Calculated properties

Hg3V2O6 (C2/m), carriers: holes; DFT-HSE06; hole mass m<sub>h</sub> along the lowest-mass direction with the HSE06 hybrid functional: 0.32 m₀; assured DOS mass m<sub>d</sub>* for holes from HSE06: 1.45 m₀; hole Fermi surface complexity factor (HSE06): 3.6; assured p-type complexity factor at the HSE06 level: 3.6; minimum same-k energy spacing between the topmost valence band and the next near the valence band maximum in HSE06: 2.38 eV
tetragonal ordered Ta<sub>0.2</sub>Nb<sub>0.8</sub>C (I4/m); DFT-r2SCAN; mean atomic volume: 11 A^3/atom
orthorhombic Fe<sub>5</sub>CoB<sub>2</sub> (Pmn2<sub>1</sub>); DFT-r2SCAN; mean atomic volume: 10 A^3/atom
hexagonal CuZn (P-6m2); r²SCAN+rVV10; density: 8.69 g/cc; E<sub>compound</sub> − E<sub>competing</sub> phases: 35 meV per atom; energy of cohesion: 2.99 eV per atom; D(E<sub>F</sub>): 0.28 per eV per atom; vs measured: CuZn (zhanghengite, Pm-3m): density = 8.32 g/cm³ (calculated from X-ray cell)
monoclinic Zr<sub>6</sub>Ti<sub>2</sub>Re (C2/m), (010)-oriented surface; DFT-r2SCAN; work function: 4.0 eV
tetragonal Be<sub>2</sub>CrTe<sub>3</sub> (P4<sub>2</sub>/mmc); DFT-r2SCAN; ΔH<sub>f</sub>: -0.4 eV per atom
orthorhombic Sr<sub>6</sub>MgNiAg<sub>4</sub> (Amm2); DFT-r2SCAN; calculated E<sub>gap</sub>: 0.0 eV
SnGe4Se5 (R3m); r²SCAN+rVV10; K<sub>0</sub>: 38 GPa